Simulation summary

Compound	Symmetry	System	Method	Result
MgAl2GeN4	Pm	oxygen replacing nitrogen (next to 1 Al, 1 Ge and 2 Mg), 1/16 substitution	TASK	calculated width of the largest electronic gap close to E_F 3.260 eV; calculated highest occupied to lowest unoccupied eigenvalue gap 0.000 eV
HfSn2S2Te3Se	P1	-	TM	average DOS within approximately ±0.4 eV of the Fermi level 0.360 states/eV per atom
Pd4Ni5	I4/mmm	-	PBEsol	average DOS within approximately ±0.4 eV of the Fermi level 1.453 states/eV per atom; spin polarisation of the electronic states near the Fermi level -59.95 %; isotropic shear modulus μ (Hill approximation) 84.92 GPa; VRH Young's modulus 224.8 GPa; elastic stiffness coefficient c11 348.9 GPa; elastic stiffness coefficient c12 112.7 GPa
CdZn4SeTe4	Cm	-	HSE06@PBE	calculated width of the largest electronic gap close to E_F 1.131 eV; calculated highest occupied to lowest unoccupied eigenvalue gap 1.131 eV